Calculated properties

optB88-vdW//rev-vdW-DF2 predicts that cyclo[CH2CH2CH2CHCH] adsorbed on Al/Sc-terminated Al3Sc(111) (remark: the same calculation in rev-vdW-DF2 missed its lab check on binding energies) has a harmonic free energy of adsorption at 10 Pa (200 °C) of 0.47 eV, a harmonic free energy of adsorption at 10 Pa (300 °C) of 0.74 eV and a harmonic free energy of adsorption at 10 Pa (400 °C) of 1.02 eV. HSE06 (partly with r2SCAN force constants) + T-matrix and Boltzmann transport gives a Te$_\text{Si}$ center in c-silicon (q = +2, without phonon-carrier scattering) (remark: the same calculation in r2SCAN missed its lab check on dopants that give free carriers) a threshold defect concentration (lowering the lattice thermal conductivity at 300 K by 10%) of 2.8e+18 cm⁻³ and a threshold defect concentration (lowering the lattice thermal conductivity at 300 K by 50%) of 6.2e+19 cm⁻³.